Calculated properties

10H-ZnS, at 4.5 GPa by PBEsol0 => calculated lowest direct bandgap 4.071 eV; vs lab value: ZnS (β, F-43m) at ambient pressure: band gap = 3.6 eV (0 K)
trigonal ScAlB$_2$N$_4$ (P3m1) by GGA-PBEsol => calculated lowest direct bandgap 1.874 eV